Simulation summary

D019 GaFe<sub>3</sub>, uniaxial strain ∥ [0001]: +0.8% / HSE06 hybrid DFT / magnetic moment: 2.17 μB/atom
NbMnRu2 (space group P4/mmm) / optB86b-vdW / magnetic moment: 0.95 μB/atom
ZrWSi<sub>2</sub> (space group Imm2) / r2SCAN meta-GGA / N(E) within ~0.2 eV of E<sub>F</sub>: 0.400 states/eV per atom / ⟨v<sub>F</sub>⟩: 4.843 10⁵ m/s / intraband plasma frequency ω<sub>p</sub> (isotropic average): 3.982 eV / mean ρ<sub>0</sub> × λ over crystal directions: 17.73 10⁻¹⁶ Ω m²
ZnLiSbO<sub>4</sub> (space group I-4) / SevenNet-l3i5+D3(BJ) (machine-learned potential) / E<sub>f</sub>: -1.47 eV/atom
VTa<sub>2</sub>N<sub>3</sub> (space group Cm) / PET-OMAD-S (machine-learned potential) / lowest ω<sub>opt</sub>(Γ) (< 0 if imaginary): 168.6 1/cm
Cd3HgS2Se2 (space group R3m) / HSE06 hybrid DFT / unit cell dimension a: 4.258 Å / c: 41.76 Å / mass per unit volume: 5.774 g/cm³ / mean nearest-neighbor separation: 2.582 Å / shortest bond length from Cd to its first coordination sphere: 2.550 Å / maximum distance from Cd to its first-shell neighbors: 2.664 Å
ZnSiN2 (space group R3m) / PET-OMAD-S+D3(BJ) (machine-learned potential) / G<sub>H</sub>: 93.14 GPa / Young's modulus (Voigt–Reuss–Hill average): 240.4 GPa / second-order elastic constant C<sub>11</sub>: 341.0 GPa / second-order elastic constant C<sub>12</sub>: 120.5 GPa / second-order elastic constant C<sub>13</sub>: 104.7 GPa / second-order elastic constant C<sub>33</sub>: 382.4 GPa
Ga<sub>2</sub>Ag<sub>2</sub>TeSe<sub>3</sub> (space group C2) / DFT (PBEsol) / E<sub>f</sub>: -0.36 eV/atom
BaRh2P2 (space group I4/mmm) / HISS (remark: without LO-TO splitting) / highest optical phonon frequency at Γ: 427 1/cm
VTa2Mo (space group P4/mmm) / N12 (remark: without LO-TO splitting) / highest optical phonon frequency at Γ: 281 1/cm
YCaS<sub>2</sub> (space group P6<sub>3</sub>/mmc) / HSE06 hybrid DFT (remark: doubtful: it includes the strain energy of another functional's geometry) / E<sub>f</sub>: -2.19 eV/atom
Mg3ZnAg2 (space group P4/mmm) / r2SCAN meta-GGA / ρλ product along [001]: 11.57 10⁻¹⁶ Ω m²